DFT results

Task: estimate the HSE06 result for an Al atom (bonded to 4 O at 1.76 to 1.80 Å; 2.5 Å from the defect's centre; 1.6 Å into the amorphous Al2O3 from the interface at the N face (000-1) of GaN) at an N vacancy (charge +1; 0.9 Å into the GaN from the interface at the N face (000-1) of GaN) in a stack of Al2O3 on GaN(0001) (remark: one small model of the interface; the glass has partly ordered).
Answer: IAO-derived net atomic charge q(Al) in the ground state 1.34 e

Task: estimate the ωB97X-D3(BJ) result for an intermediate of the gas-phase protolysis Pt(CH3)3Cp + HBr → Pt(CH3)2CpBr + CH4 (S = 0, reacting bonds present: only the original Pt-C and the newly formed H-C).
Answer: S_rel (298 K, 1 bar, separated reactants as zero) -139.9 J/(mol K), d(Pt–H) of the additional bond between the reactants 1.90 Å, Mayer bond order of the extra platinum–hydrogen bond connecting the two reactant fragments 0.19 and Hirshfeld charge of the first reactant fragment 0.62 e

Task: estimate the HSE06 on r²SCAN+rVV10 geometries result for zinc blende GaN co-doped with 12.5% Be and 12.5% Hf on the cation sites (fully relaxed, single Ga36Be6Hf6N48 SQS) (remark: not checked against measurements).
Answer: VBM relative to wurtzite, aligned at the anions -0.22 eV and CBM relative to wurtzite CBM (aligned at the anions) -0.10 eV

Task: estimate the HSE06 result for interstitial Ir in monoclinic HfO2 [P21/c] (charge +2, spin 1/2, about Ci symmetry, nucleus: Ir with 4 O at 2.01 to 2.03 Å and 2 Hf at 2.58 Å, part of the defect and with the most spin).
Answer: Voronoi spin population of the atom 0.779 electrons, s-projected spin magnetization within the atom's PAW sphere 0.267 electrons, local p-channel spin population (PAW-sphere projection) 0.003 electrons and integrated d spin density inside the atomic PAW sphere 0.694 electrons

Q: What does r2SCAN give for the (210) facet of cubic molybdenum [Im-3m] (15.5 Å slab model cleaved along a stepped path, 3.15 Å by 14.09 Å cell, Mo atom 0.54 Å deeper than the atom nearest the vacuum) (remark: r2SCAN probably overstates the clean faces' magnetism)?
A: The Bader effective charge Q is -0.03 e and the d_min(Mo-Mo) is 2.54 Å.

Q: What does PBEsol on HSE06 geometries give for Al at the Si position neighboring Hf at the Si position in α-quartz silica (spin-1/2 center with charge 0 and roughly C1 symmetry) (remark: HSE06, which gave the structure, may spread the hole too far)?
A: The total spin population on the Al atoms is -0.01 electrons, the total spin population on the Hf atoms is 0.00 electrons, the total spin population on the O atoms is 1.01 electrons and the total spin population on the Si atoms is 0.00 electrons.

Q: What does r2SCAN give for an O atom (bonded to 2 In and 2 Ga; 3.15 Å from the defect) at an O vacancy holding one H (charge +1; as H on metal; the missing O was bonded to 4 In; nearest metals In at 2.1 Å, In at 2.1 Å, In at 2.4 Å, In at 2.5 Å and Ga at 3.4 Å) in amorphous In-Ga oxide (In:Ga = 2:1) (remark: such values missed their lab check; a learned potential made the glass)?
A: The ¹⁷O C_Q is 2.09 MHz and the electric-field-gradient (EFG) asymmetry η is 0.71.

Task: estimate the r²SCAN+rVV10 result for the etch reaction ZnF2(s) + 2 CH3COOH(g) → Zn(CH3COO)2(g) + 2 HF(g) of solid ZnF2 [P42/mnm].
Answer: net reaction energy per atom removed 2.29 eV

Task: estimate the r²SCAN ΔSCF on r²SCAN+rVV10 geometries result for a C atom (bonded to 2 H, C and Zn; C-C 1.53 Å, C-Zn 1.99 Å) of intact adsorbed ZnEt2 on bare (10-10)-oriented β-Si3N4 surface (areal coverage of 0.76 per square nanometer) (remark: its lab check passed, but had no case like this; at best metastable, as a reacted form is lower).
Answer: C 1s binding energy (referenced to the vacuum level of the adsorbate-free surface, calibrated to one measured line) 287.82 eV

Q: What does r2SCAN give for an O atom (bonded to 1 In, 1 Ga and 2 Zn; 2.94 Å from the defect) at an O vacancy holding one H (charge -1; as H on metal; the missing O was bonded to 1 In, 2 Ga and 1 Zn; nearest metals In at 1.6 Å, Ga at 2.0 Å, Ga at 2.1 Å, Zn at 2.7 Å and Ga at 3.5 Å) in amorphous In-Ga-Zn-O (In:Ga:Zn = 2:3:1) (remark: not checked against measurements; a learned potential made the glass; it may ionize in a larger cell; metals trap two of the electrons, and in HSE06 such forms are almost never as stable as charge +1; without the cell's charged background, about 0.2 eV higher per unit of positive charge; with the core hole its sign may differ)?
A: The O 1s BE shift (initial state only) vs. mean O BE of the defect-free film is -0.23 eV and the initial-state ΔBE(O 1s) vs. the same atom without the defect is -0.10 eV.

Task: estimate the transition-state theory on rev-vdW-DF2 on r²SCAN+rVV10 geometries result for one CO2 molecule in GeSe2 (amorphous) (remark: not checked against measurements; a learned potential made the glass; may hold only below about 10^5 Pa; uncertain by an order of magnitude or more; a real film may be far more permeable; in some cells counted from a lower form of the glass, or the top is approximate, as no saddle converged).
Answer: median log10 gas permeability over 5 cells (mol·m⁻¹·s⁻¹·Pa⁻¹, dilute limit, 25 °C) -23.3

Task: estimate the r²SCAN+rVV10 result for a surface O atom (bonded to Ga and In, and to Ta of the adsorbate; 0.4 Å below the adsorbate-free surface's top heavy atom) beside the adsorbed product of the step O-Ta(NtBu)(NEt2)2* + H2O → O-Ta(NtBu)(NEt2)(OH)* + HNEt2 (earlier: Ta(NtBu)(NEt2)3 binds at O-H and loses NEt2 as HNEt2) on InGaZnO4 (amorphous, 6.9 surface OH per nm²) (areal coverage of 0.86 per square nanometer) (remark: one small patch, and a learned potential made the glass; the surface is metastable, as it has a lower form; the product may have lower forms).
Answer: length of the O–Ga bond 1.90 Å, length of the O–In bond 2.04 Å and O–Ta bond length to the adsorbate 2.07 Å

Task: estimate the LAK ΔSCF on r²SCAN geometries result for an O atom (of a hydroxyl; neighbours Zn at 1.98 Å (which has 4 O), In at 2.17 Å (6 O), Zn at 2.19 Å (5 O); H at 1.013 Å; 1.01 Å from the defect) at interstitial H (charge +1; as a hydroxyl; nearest metals Zn at 2.4 Å, Zn at 2.5 Å, In at 2.5 Å, Ga at 2.7 Å and In at 2.7 Å) in amorphous In-Ga-Zn oxide (In:Ga:Zn = 2:1:3) (remark: a learned potential made the glass; includes a lasting rearrangement of the glass; without the cell's charged background, about 0.2 eV higher per unit of positive charge).
Answer: O 1s binding energy relative to the average for oxygen in the defect-free film 0.86 eV

Task: estimate the r2SCAN result for layered hexagonal (held flat) AlN with Mg on 25% of the cation sites and Zr on 25% of the cation sites, with the dopants confined to every second basal plane (stress-free, Al24Mg12Zr12N48 cell) (remark: not checked against measurements).
Answer: E − E_wz 77.6 meV per formula unit

Q: What does PBE0-D3(BJ) on r²SCAN+rVV10 geometries give for one NH3 molecule in boron-doped amorphous silica (4 B per 15 Si, Si30B8O72 supercell) (remark: not checked against measurements; the glass is a bond-switching model; in some cells a lower path may be missing)?
A: The median E_a for permeation (highest transition state on the easiest route through the glass vs. the free gas, n = 5 cells) is 0.63 eV and the overall diffusion barrier along the optimal minimum-energy path (MEP) through the glass, referenced to the lowest-energy site (5-cell median) is 1.69 eV.

Task: estimate the r²SCAN ΔSCF on r²SCAN+rVV10 geometries result for a surface O atom (bonded to H and Ga, and to Zn of the adsorbate; level with the adsorbate-free surface's top heavy atom; one of 2 alike) beside the adsorbed product of the step O-ZnEt* + H2O → O-Zn(OH)* + C2H6 (earlier: ZnEt2 binds at O-H and loses Et as C2H6) on hydroxyl-covered β-Ga2O3(010) slab with 5.8 terminal and 5.8 bridging OH per nm² of surface (areal coverage of 0.73 per square nanometer) (remark: its lab check passed, but had no case like this; the product may have lower forms).
Answer: O 1s binding energy (referenced to the vacuum level of the adsorbate-free surface, calibrated to one measured line) 537.28 eV, O 1s relative binding energy (substrate line set to zero) 1.54 eV, ΔBE_initial(O 1s) vs. substrate peak 0.54 eV and final-state contribution to the O 1s core-level shift relative to the substrate peak 1.00 eV

Task: estimate the harmonic transition-state theory on RPBE//rev-vdW-DF2 result for the reaction Ir(MeCp)(cod)* → Ir(cyclo[CH2CH2CHCHCH2CHCHCH])(MeCp)* + H* on Ir(100) (cod: 1,5-cyclooctadiene) (remark: an adsorbate's ring lies on the surface, and has nearly left its metal; close to its periodic image, so may depend on the cell's size).
Answer: lg(k_rev/s⁻¹) at 300 °C, site-normalised, unit coverages -6.0

Q: What does r²SCAN ΔSCF give for an O atom (bonded to 4 Hf at 2.10 to 2.33 Å; 2.4 Å from the defect's centre; 4.1 Å into the monoclinic HfO2(010) from the electrode's outer plane) at H on O's site (1.8 Å into the monoclinic HfO2(010) from the electrode's outer plane) in a stack of monoclinic HfO2(010) between Mo(110) electrodes (remark: atoms' shifts narrowly missed their lab check; one small model of the interface; atoms move off their sites)?
A: The XPS binding-energy shift of O 1s from the same atom's defect-free value is -0.13 eV.

Task: estimate the optB88-vdW//rev-vdW-DF2 result for Cl elimination from adsorbed SiHCl3 to adsorbed SiHCl2 on Si-terminated ZrSi2(021) (lattice axes c < a < b) (remark: not checked against measurements).
Answer: reaction energy E_rxn, non-interacting separate adsorbates -1.49 eV

Q: What does r²SCAN on HSE06 geometries give for C at the N position neighboring Hf at the Al position in aluminum nitride (charge -1, spin 1/2, about Cs symmetry, nucleus: Al with 4 N at 1.85 to 1.90 Å, 5.32 Å from the atom with the most spin, mean of 2 alike)?
A: The Voronoi spin population of the atom is 0.007 electrons.

Task: estimate the r2SCAN result for As on Si's site next to Sb on Si's site in diamond cubic Si [Fd-3m] (net spin 1 μB at charge +1 and 0 μB at charge 0) (remark: it has rearranged away from the named sites; the pair isn't bound at some charges; such values missed their lab check).
Answer: E(q = +1, R_eq of q = 0) − E(q = +1, R_eq of q = +1) 0.68 eV

Q: What does r²SCAN molecular dynamics give for the N PKA in hexagonal gallium nitride [P63mc] (wurtzite-type, 192-atom supercell at 0 K, recoil atom 4-fold coordinated by Ga, launched along [-0.37 1 -0.63 0.32], 20° from head-on with a bonding partner, Ga atom 1.8 Å along the launch line and 0.7 Å off it)?
A: The highest kinetic energy reached by any atom except the primary knock-on atom after a recoil of 11.9 eV is 3.0 eV, the highest kinetic energy reached by any atom except the primary knock-on atom after a recoil of 14.3 eV is 3.7 eV, the highest kinetic energy reached by any atom except the primary knock-on atom after a recoil of 17.2 eV is 4.4 eV, the highest kinetic energy reached by any atom except the primary knock-on atom after a recoil of 20.6 eV is 5.3 eV, the highest kinetic energy reached by any atom except the primary knock-on atom after a recoil of 24.8 eV is 6.3 eV and the highest kinetic energy reached by any atom except the primary knock-on atom after a recoil of 27.1 eV is 6.9 eV.

Q: What does r2SCAN give for Mg on Sc's site next to N on O's site in cubic Sc2O3 [Ia-3] (charge +1, C1 symmetry, atom: the defect's Mg, with 5 O and 1 N as neighbours)?
A: The on-site force constant along the stiffest axis (all other atoms fixed) is 13.6 eV/Å², the middle eigenvalue of the on-site force-constant matrix with all other atoms held fixed is 11.9 eV/Å² and the on-site force constant along the softest direction (all other atoms fixed) is 8.05 eV/Å².

Q: What does LAK on r²SCAN geometries give for beryllium-doped cubic BN (space group F-43m), 3.12% B-site substitution, 2.7×10²¹ cm⁻³ (neutral dopants in a periodic supercell, undoped r2SCAN lattice parameters, without SOC) (remark: not checked against measurements)?
A: The penetration of the Fermi level into the valence band of the impurity-free host with as many holes in a uniform negative background is 0.326 eV.

Task: estimate the PBE0-D3(BJ)//ωB97X-D3(BJ) result for the gas-phase dissociative ionization e⁻ + PtCl2(tmeda) → PtCl2 + tmeda⁺ + 2 e⁻ (tmeda: tetramethylethylenediamine) (remark: not checked against measurements).
Answer: thermodynamic threshold (T = 0 K) 10.03 eV

Task: estimate the HSE06 result for a polar-face SiO2/4H-SiC structure with one C atom near the interface replaced by O (distance 6.2 Å into the 4H-SiC layer from interface 2, 4H-SiC C-face (000-1) / SiO2, site with 4 bonds to Si) (remark: one site in one model; this method missed its lab check; includes rebonding).
Answer: vertical charge transition level (charge +1 to 0) above the valence-band maximum of 4H-SiC 2.94 eV, Franck-Condon relaxation energy in charge state 0 after the vertical transition from +1 0.56 eV, vertical charge transition level (charge 0 to +1) above the valence-band maximum of 4H-SiC 0.65 eV, Franck-Condon relaxation energy in charge state +1 after the vertical transition from 0 1.73 eV and configuration coordinate displacement ΔQ for the +1/0 transition 5.9 amu^½ Å

Task: estimate the HSE06 result for V_O–F complex near the a-SiO2/a-InGaZnO4 interface (distance from interface 1 into the amorphous InGaZnO4: 3.3 Å) (remark: one site in one model; includes a wider rearrangement of the stack; a lower structure may be missing; not checked against measurements).
Answer: fluorine binding energy with respect to interstitial F 5.1 Å into amorphous InGaZnO4 (positive = bound), Fermi level at the valence-band maximum of amorphous InGaZnO4 1.45 eV and binding energy (positive if bound) relative to interstitial F 5.1 Å into the amorphous InGaZnO4, Fermi level at mid-gap of amorphous InGaZnO4 1.45 eV

Q: What does HSE06 on r²SCAN geometries give for InN (P63mc) with C on 2.78% of the In sites (8.9×10²⁰ cm⁻³) (periodic array of neutral dopants, at the undoped r2SCAN lattice, site symmetry m, no spin-orbit coupling) (remark: not checked against measurements)?
A: The Fermi-surface band velocity as a fraction of the undoped band's, corrected for folding by the dopant superlattice is 0.90, the spectral weight of the unfolded band at the Fermi surface is 79 %, the C band character at E_F is 2.3 % and the projected weight of the undoped band on the atom to be replaced, at the Fermi surface is 1.1 %.

Q: What does HSE06 on r²SCAN geometries give for ZnO (P63mc) with Mo on 6.25% of the Zn sites (2.6×10²¹ cm⁻³) (periodic array of neutral dopants, at the undoped r2SCAN lattice, site symmetry m, no spin-orbit coupling) (remark: not checked against measurements; another form is close in energy, and other methods may prefer it)?
A: The average energy of the lowest minority-spin Mo d-like level in the conduction band referenced to the VBM is 5.24 eV, the minimum energy of the lowest spin-minority Mo d level in the CB, measured from the valence band maximum is 5.20 eV, the upper band edge of the lowest minority-channel Mo d state in the conduction band relative to the VBM is 5.27 eV, the filling of the lowest minority-spin Mo d level in the conduction band is 0.0 % and the localisation on the Mo atom of the lowest minority-spin Mo d band in the conduction band is 69 %.

Q: What does PBEsol give for the band of the C-C stretch of CH bonded to two C and Ru (mixed with the bend of CH bonded to two C and Ru; the 5th highest in wavenumber of 5 such; one mode per cell) at the reacting site after the step RuCp2 → Ru(C5H5)* + C5H5* on bare Ru(0001) (1.0 nm² cell) (remark: not checked against measurements; the product may have lower forms)?
A: The infrared band strength per cell for out-of-plane polarisation is 0.0 km/mol.

Q: What does r²SCAN ΔSCF on r²SCAN+rVV10 geometries give for a Si atom (in C3H9Si; bonded to 3 C, and to F of the surface) of reacted SiMe3Cl (split into C3H9Si (on F) and Cl (on Zn)) on wurtzite ZnO(10-10) bearing 11.9 F per nm² after fluorination (areal coverage of 0.75 per square nanometer) (remark: its lab check passed, but had no case like this; the surface is metastable, as it has a lower form; other products may be lower)?
A: The Si 2p3/2 binding energy (referenced to the vacuum level of the adsorbate-free surface, calibrated to one measured line) is 107.22 eV.

Task: estimate the r²SCAN+rVV10 result for initially bare rutile GeO2(110), after adsorbing 3.7 HF per nm² (1.07 nm² cell) (remark: sensitive to the slab's thickness).
Answer: vacuum-referenced VBM of the slab's upper half -8.14 eV and lowest unoccupied state in the upper half of the slab, referenced to the vacuum level -4.96 eV